Calculated properties

Formula; Space group; Functional; Result
hexagonal UPdGa; P-62m, no. 189; r2SCAN meta-GGA; magnetization M 0.00 μ_B/atom
hexagonal molybdenum(III) bromide; P63/mcm, no. 193; r2SCAN+U+rVV10; "largest spin magnetic moment in an atom-centered sphere 2.25 μB; average spin splitting in the highest 1 eV of occupied states 0.021 eV; splitting between spin-up and spin-down bands averaged over the bottom 1 eV of empty states 0.047 eV; altermagnetic stabilisation energy, min E_other − min E_AM 0.6 meV per magnetic atom"
orthorhombic Ce3RhPt2InPb2; Amm2, no. 38; r2SCAN meta-GGA; "resistivity × MFP, worst axis 58.1 ×10⁻¹⁶ Ω m²; charge-current spin polarization P_j -7 %"
triclinic C8H12BClN4Se2Zn; P-1, no. 2; r2SCAN+rVV10; "occupation n_2p per N atom 3.3; normalized first moment of the occupied N 2p projected density of states about the VBM -6.50 eV; occupation n_1s per H atom 0.7; normalized first moment of the occupied H 1s projected density of states about the VBM -6.10 eV; occupation n_4p per Se atom 4.4; normalized first moment of the occupied Se 4p projected density of states about the VBM -2.31 eV"
AgNO2; C2; r2SCAN + SOC; "hole-band spin splitting 4 meV; valence-band spin-splitting coefficient α 0.11 eV Å; spin splitting of the conduction band 26 meV"
In(SeO3)(OH); P-1; r2SCAN shifted to the HSE06 gap; "refractive index in the long-wavelength limit 1.81; high-frequency dielectric constant ε_∞ 3.29; refractive index n (λ = 589 nm) 1.84; zero-frequency electronic birefringence Δn(0) 0.076; birefringence Δn at 589 nm 0.082; Abbe value 37"
NaGa5I6; C2/m; r2SCAN+rVV10; average volume per atom 34.2 Å³/atom
D023-ZrGa3; I4/mmm, no. 139; r2SCAN meta-GGA; "partial DOS of Zr 4d states at E_F per eV and Zr atom 0.43; partial DOS of Ga 4s states at E_F per eV and Ga atom 0.032; partial DOS of Ga 4p states at E_F per eV and Ga atom 0.098"